Calculated properties

## freestanding (001)-oriented antipolar Pbca HfO<sub>2</sub> thin film with a thickness of 6 cation layers, indexed on a 10.0 × 5.2 × 5.0 Å cell, with 2 × (O replaced by 2 F) on each face per 52 Å² cell
LDA on r2SCAN+rVV10 geometries results
remark: not checked against measurements; the bare film is only metastable
energy change from the bare film (per O replaced by 2 F, taking up HF and giving off H2O, negative if favorable): -2.571 eV

## α-cristobalite SiO2(101) with 4.9 Si-H per nm², O atom (in HO2; bonded to O, and to Si of the surface) of reacted O2 (turned into HO2 (with H from the slab, on Si)), coverage 0.61 per nm²
r2SCAN+rVV10 results
remark: other products may be lower
bond length O-O: 1.47 Å
bond length O-Si (to the surface): 1.65 Å
height above the adsorbate-free surface's top heavy atom: 1.5 Å

## a single Co adatom on Mo(110) with Pt in a quarter of its top layer
transition-state theory on PBEsol with r2SCAN+rVV10's prefactor results
remark: not checked against measurements; functionals disagree on its spin; the added element's arrangement is assumed; the prefactor is assumed, and may be tenfold off
rate per path of exchange with a surface atom (25 °C): 0.0052 s⁻¹
rate per path of exchange with a surface atom (100 °C): 5.5 s⁻¹
rate per path of exchange with a surface atom (250 °C): 16000 s⁻¹
rate per path of exchange with a surface atom (400 °C): 1.3e+06 s⁻¹

## HZO (HfZrO<sub>4</sub>) (Pc, #7), Al–H defect pair (Al<sub>Hf</sub>–H<sub>i</sub>), polar orthorhombic phase, Hf and Zr in alternate (001) planes, charge +1, spin 1/2, about C1 symmetry
r2SCAN on HSE06 geometries results
remark: a lower, rearranged state exists
net spin on all the Al atoms: -0.01 electrons
net spin on all the H atoms: 0.01 electrons
net spin on all the Hf atoms: -0.02 electrons
net spin on all the O atoms: 1.03 electrons
net spin on all the Zr atoms: -0.01 electrons

## wurtzite aluminum nitride (P6<sub>3</sub>mc, #186), Sb substitutional on N (SbN), net spin 0 μB at charge 0 and 1 μB at charge -1
r²SCAN results
remark: one charge would lose its carrier to a band; such energies were too low in their lab check
vertical photoionization energy (electron release from charge -1): 1.29 eV
vertical emission energy if radiative (hole capture at charge -1): 3.61 eV

## amorphous oxide of Ga and Zn in the atomic ratio 1:5, Zn atom (with a share of the trapped electrons; neighbours O at 1.91, 1.97 and 2.25 Å; nearest metal Zn at 2.49 Å; 4.9 Å from the defect) at interstitial H (charge -1; as a hydroxyl; nearest metals Zn at 2.5 Å, Zn at 2.5 Å, Zn at 2.8 Å, Zn at 2.9 Å and Ga at 3.0 Å)
r²SCAN results
remark: not checked against measurements; a learned potential made the glass; metals trap two of the electrons, and in HSE06 such forms are almost never as stable as charge +1; includes a lasting rearrangement of the glass; without the cell's charged background, about 0.2 eV higher per unit of positive charge; with the core hole its sign may differ
initial-state Zn 1s binding-energy shift (relative to its element's mean in the defect-free film): 0.99 eV
initial-state Zn 1s binding-energy shift (relative to the same atom without the defect): 0.95 eV

## alpha-aluminum oxide, Mo interstitial (Mo<sub>i</sub>), net spin 2 μB at charge +2 and 1 μB at charge +1
HSE06 results
transition level above valence band (+2/+1): 5.09 eV
transition level below conduction band (+2/+1): 3.02 eV

## breaking of the Al-O bond in a cluster model of Al<sub>2</sub>O<sub>3</sub>, Al(OH)F(H<sub>2</sub>O)-OAl(OH)<sub>2</sub>(H<sub>2</sub>O), by aqueous H<sub>2</sub>O<sub>2</sub> along a pathway that preserves the latter's O-O bond, 3 further explicit waters, etchant at 1 mol/L, a path on which the metal first binds the new group
PBE0-D3(BJ)/SMD//B3LYP-D4 results
remark: this method missed its lab check; the change with temperature is unreliable; the metal has fewer neighbors than in many solids, so may react far more easily than its film; the metal may hold too few waters; ωB97M-V's barriers on metals are below measured ones; forms with a further bridge, which can be much lower, were left out
log10 of the Eyring rate per bond in s⁻¹ (80 °C, 1 mol/L of etchant): 6.0

## bare C54-phase TiSi<sub>2</sub>(001), surface Ti atom (bonded to 5 Si, and to 2 C of the adsorbate; level with the adsorbate-free surface's top heavy atom) beside intact adsorbed Mo(CO)6, coverage 0.64 per nm²
r2SCAN ΔSCF on r2SCAN+rVV10 geometries results
remark: its lab check passed, but had no case like this; the thin slab distorts; the surface is metastable, as it has a lower form; at best metastable, as a reacted form is lower
core-level Ti 2p3/2 binding-energy shift (relative to the substrate's own line): 0.71 eV
initial-state part of the Ti 2p3/2 shift (relative to the substrate's own line): 0.86 eV
final-state (screening) part of the Ti 2p3/2 shift (relative to the substrate's own line): -0.15 eV

## the reaction Rh(Me-amd)(CO)2* → Rh(Me-amd)(CO)* + CO* on Rh(111) precovered with 5.1 C2H5 per nm², 1.57 nm² cell, Me-amd: N,N'-dimethylacetamidinate
harmonic transition-state theory on rev-vdW-DF2 results
remark: this method missed its lab check on clean surfaces' barriers; a ligand is bound by another atom than usual; may be too fast, as any rise to the separated fragments isn't counted
log10 of the forward rate constant in s⁻¹ (200 °C): 12.4
log10 of the forward rate constant in s⁻¹ (300 °C): 12.6
log10 of the forward rate constant in s⁻¹ (400 °C): 12.7

## hydroxylated anatase TiO2(001), with 4.7 terminal OH per nm², O atom (in C11H19O2Ti; bonded to C and Ti) of the adsorbed product of the step O-Ti(C5Me5)(OMe)2* + H2O → O-Ti(C5Me5)(OH)(OMe)* + MeOH (earlier: Ti(C5Me5)(OMe)3 binds at O-H and loses OMe as MeOH), coverage 0.78 per nm²
HSE06 ΔSCF on r2SCAN+rVV10 geometries results
remark: not checked against measurements; the real surface's full reconstruction is left out; the product may have lower forms
core-level O 1s binding-energy shift (relative to O bonded to C and Ti in gaseous Ti(C5Me5)(OMe)3): 0.73 eV

## Zn4SeS3 (P-43m), Sn on S's site, an ordered alloy
DD-RSH-CAM results
zero phonon line (electron capture at charge +1): 1.94 eV
relaxation energy (electron capture at charge +1): 0.59 eV
mean phonon energy (electron capture at charge +1): 21 meV
lower bound on the Huang Rhys factor (electron capture at charge +1): 28.1
classical barrier to nonradiative capture (electron capture at charge +1): 0.78 eV
emission peak if radiative (electron capture at charge +1): 1.35 eV

## Sb substituted for Si at the (211) twin boundary of C11b-type MoSi<sub>2</sub>, substituting for Si 3.4 Å from the boundary plane, one solute atom per 0.85 nm²
r²SCAN results
remark: not checked against measurements
segregation energy from a substitutional site in bulk MoSi2 (negative if bound): 0.17 eV

## a single Ti adatom on Al(110)
transition-state theory on RPBE with r2SCAN+rVV10's prefactor results
remark: the same calculation in r2SCAN+rVV10 missed its lab check on barriers; the adatom is metastable, as it's lower once it enters or rearranges the surface
rate per path of hopping in the second easiest direction (25 °C): 1.2e-14 s⁻¹
rate per path of hopping in the second easiest direction (100 °C): 2.8e-09 s⁻¹
rate per path of hopping in the second easiest direction (250 °C): 0.0038 s⁻¹
rate per path of hopping in the second easiest direction (400 °C): 9.7 s⁻¹

## [Au(SO<sub>4</sub>)<sub>2</sub>(H<sub>2</sub>O)<sub>2</sub>]⁻ anion in water, square planar, singlet, ligand bound by 2 sulfuryl O; ligand, in any protonation state: sulfate
B3LYP-D4/C-PCM with no outer waters results
bond length from Au to the ligand's sulfuryl O: 1.990 Å
bond length from Au to water: 2.047 Å

## wurtzite ZnO alloyed with Na and Y at 16.7% and 16.7% of the cation sites, respectively, stress-free, one quasi-random Zn32Na8Y8O48 cell, single domain
HSE06 results
remark: the same calculation in r2SCAN+rVV10 missed its lab check; functionals disagree widely
piezoelectric constant d33,f of a clamped film (along c): 21.32 pm/V

## Si(110) slab with H atoms on the remaining surface sites, band of the Ge-Si stretch of SiH2 bonded to Cl and Ge (one mode per cell) at the reacting site before the step SiH2Cl* → SiH* + HCl(g) (at two bonded surface atoms (Ge-SiH2Cl and Ge-H)), 1.3 nm² cell
rev-vdW-DF2 results
remark: not checked against measurements; less sure, as it couples to atoms that were held
infrared intensity (per cell, field normal to the surface): 0.0 km/mol

## Ge(100)-(2×1), with one Br on each dimer atom, etch step (*Ge)GeBr3 → *GeBr + GeBr2(g) (GeBr2 leaving; once the site has reacted with 2 Br2), 1.28 nm² cell
RPBE//r2SCAN+rVV10 results
remark: r2SCAN+rVV10 missed its lab check on barriers; a state is metallic, and so sensitive to the k-mesh; includes the strain of a crowded layer; other bonds change too; the group first parts from its back bond; the path was followed in a higher electronic state
activation barrier (from an intermediate): 0.98 eV

## amorphous oxide of Ga and Zn in the atomic ratio 2:1, O atom (neighbours Ga at 1.86 Å (which has 4 O), Zn at 1.91 Å (4 O), Zn at 1.91 Å (4 O); 2.39 Å from the defect) at an O vacancy holding one H (charge +1; as H on metal; the missing O was bonded to 2 Ga and 2 Zn; nearest metals Zn at 1.9 Å, Ga at 1.9 Å, Zn at 2.4 Å, Ga at 2.4 Å and Zn at 3.4 Å)
HSE06 on r2SCAN geometries results
remark: such values missed their lab check; a learned potential made the glass
quadrupole coupling C_Q of ¹⁷O: 5.91 MHz
field-gradient asymmetry η: 0.25

## reaction PtCl2(CO)2* → PtCl(CO)2* + Cl* on Si-terminated PtSi(011) (axes b < a < c) precovered with 3.8 CH3 per nm², 1.58 nm² cell
optB88-vdW//rev-vdW-DF2 results
remark: the same calculation in rev-vdW-DF2 missed its lab check on clean surfaces' barriers; only an estimate, as no saddle converged; further bonds break past the saddle
energy of the transition state relative to the gas-phase reactant: -1.67 eV

## m-zirconium dioxide, Si–H defect pair (Si<sub>Zr</sub>–H<sub>i</sub>), charge 0, spin 1/2, about C1 symmetry, nucleus: H with 1 O at 1.00 Å, part of the defect, 1.93 Å from the atom with the most spin
HSE06 results
remark: this charge is never the stable one
principal ¹H hyperfine value (smallest in size): -40.9 MHz
principal ¹H hyperfine value (middle in size): -42.2 MHz
principal ¹H hyperfine value (largest in size): 66.8 MHz

## Zr-doped Σ19(331)[1-10] symmetric tilt GB of fcc Cu, one solute atom per 1.11 nm²
r²SCAN results
remark: this method missed its lab check
segregation energy from a substitutional site in bulk Cu (negative if bound) (most stable site): -0.77 eV

## decomposition of surface-bound CH<sub>3</sub>F to surface-bound CH<sub>3</sub> and fluorine adatom on Ir(100)
harmonic transition-state theory on rev-vdW-DF2 results
remark: this method missed its lab check on barriers
log10 of the forward rate constant in s⁻¹ (200 °C): -1.9
log10 of the forward rate constant in s⁻¹ (300 °C): 0.7
log10 of the forward rate constant in s⁻¹ (400 °C): 2.5
log10 of the backward rate constant in s⁻¹ (300 °C, per site at unit coverages): -4.9
log10 of the reaction probability per collision from the gas (300 °C): -11.7

## amorphous oxide with a metal composition of In:Ga:Zn = 2:3:1, Ga atom (bonded to 4 O; 3.41 Å from the defect) at an O vacancy holding one H (charge +1; as H on metal; the missing O was bonded to 1 In and 2 Ga; nearest metals Ga at 1.8 Å, In at 1.9 Å, Ga at 2.8 Å, Ga at 3.3 Å and Ga at 3.4 Å)
HSE06 on r2SCAN geometries results
remark: such values missed their lab check; a learned potential made the glass
quadrupole coupling C_Q of ⁷¹Ga: 22.4 MHz

## beta-silicon nitride (P6<sub>3</sub>/m, #176), Ag substitutional on Si (AgSi), charge -2, spin 1/2, about Cs symmetry, nucleus: N with 2 Si at 1.65 Å and 1 Ag at 2.05 Å, 2.05 Å from the atom with the most spin
DD-PBE0 on HSE06 geometries results
isotropic ¹⁴N hyperfine coupling a: 19.8 MHz
axial ¹⁴N hyperfine coupling b (A∥ = a + 2b): 4.82 MHz
quadrupole coupling eQVzz/h of ¹⁴N: -1.93 MHz
net spin on the atom (in its Voronoi cell): 0.096 electrons

## reaction Ru(CH2CHCH2)2(cod)* → Ru(CH2CHCH2)(CH2CCH2)(cod)* + H* on Ru(0001) precovered with 10.1 H per nm², 1.59 nm² cell, cod: 1,5-cyclooctadiene
harmonic transition-state theory on r2SCAN+rVV10//rev-vdW-DF2 results
remark: the same calculation in rev-vdW-DF2 missed its lab check on clean surfaces' barriers; the search may have missed a lower arrangement of the layer; may be too fast, as any rise to the separated fragments isn't counted
log10 of the forward rate constant in s⁻¹ (200 °C): 5.5
log10 of the forward rate constant in s⁻¹ (300 °C): 6.8
log10 of the forward rate constant in s⁻¹ (400 °C): 7.7

## Ni substituting for Al at the Σ9 (221)[1-10] symmetric tilt grain boundary in CsCl-type RuAl, most stable site, one solute atom per 0.80 nm²
r²SCAN results
shortest Ni-Ru distance from the solute: 2.35 Å
shortest Ni-Al distance from the solute: 2.68 Å
Bader charge of the Ni solute: -0.34 e
Hirshfeld magnetic moment of the Ni solute: 0.00 μB
Voronoi volume of the Ni solute: 12.3 Å³

## clean GaN(10-10), C atom (bonded to 3 H and In; C-In 2.17 Å) of intact adsorbed InMe3, coverage 1.01 per nm²
r2SCAN ΔSCF on r2SCAN+rVV10 geometries results
remark: not checked against measurements; at best metastable, as a reacted form is lower
core-level C 1s binding-energy shift (relative to C bonded to 3 H and In in gaseous InMe3): -1.10 eV
initial-state part of the C 1s shift (relative to C bonded to 3 H and In in gaseous InMe3): 0.17 eV
final-state (screening) part of the C 1s shift (relative to C bonded to 3 H and In in gaseous InMe3): -1.27 eV

## gas-phase reaction SiH<sub>2</sub>I<sub>2</sub> + CH<sub>3</sub>SH → SiHI<sub>2</sub>SCH<sub>3</sub> + H<sub>2</sub>
PBE0-D3(BJ)//ωB97X-D3(BJ) results
reaction enthalpy at 298 K: -58.8 kJ/mol

## hydrogen interstitial close to the amorphous Al<sub>2</sub>O<sub>3</sub>/amorphous SiO<sub>2</sub> interface, 4.7 Å into the amorphous SiO2 from interface 1, bonded to 1 O at charge +1, bonded to 1 Si at charge -1
HSE06 results
remark: one site in one model; a metastable level; the H stays a proton, with its electrons on the stack's own atoms; not converged with the cell's size; this method missed its lab check; includes rebonding
vertical level above valence band of amorphous Al2O3 (charge -1 to 0): 1.04 eV
relaxation energy after the vertical transition (charge -1 to 0): 2.51 eV
mass-weighted displacement ΔQ between the charge states (0/-1): 10.3 amu^½ Å

## the aqueous cleavage of the Si-N bond of Si(NHSiH3)(NH2)2-NH2 (a cluster model of silicon nitride) by two HF, 3 further explicit waters, etchant at 1 mol/L, its parts already together, associative path
ωB97M-V/SMD//B3LYP-D4 results
remark: this method missed its lab check
electronic energy of the reactant complex relative to the separated reactants: -79.2 kJ/mol
electronic energy of the first transition state relative to the separated reactants (Si-F forms): -58.1 kJ/mol
electronic energy of the first intermediate relative to the separated reactants (adduct): -130.4 kJ/mol
electronic energy of the second intermediate relative to the separated reactants (adduct): -130.2 kJ/mol
electronic energy of the second transition state relative to the separated reactants (2 H transfers): -120.7 kJ/mol
electronic energy of the third intermediate relative to the separated reactants (adduct): -161.3 kJ/mol